Simulation summary

At the the study of a defect (r2SCAN, against HSE06's band edges) level, an O vacancy in monoclinic rubidium tantalate shows a formation energy of V_O at midgap in the O-poor limit of -1.05 eV.

According to the study of a defect (r2SCAN, against HSE06's band edges), an O vacancy in beta-magnesium molybdate (C2/m, no. 12) has a formation energy of V_O at midgap in the O-poor limit of 1.33 eV.

At the the study of a defect (r2SCAN, against HSE06's band edges) level, an O vacancy in lead zirconium oxide (Amm2, no. 38) shows a formation energy of V_O at midgap in the O-poor limit of 0.61 eV.

At the the study of a defect (r2SCAN, against HSE06's band edges) level, an O vacancy in IrSc3O6 (R-3, no. 148) shows a formation energy of V_O at midgap in the O-poor limit of 2.87 eV.

According to the study of a defect (r2SCAN, against HSE06's band edges), an O vacancy in DyLiO2 (Pnma, no. 62) has a formation energy of V_O at midgap in the O-poor limit of 0.05 eV.

At the the study of a defect (r2SCAN, against HSE06's band edges) level, an O vacancy in B1 magnesia shows a formation energy of V_O at midgap in the O-poor limit of 0.78 eV.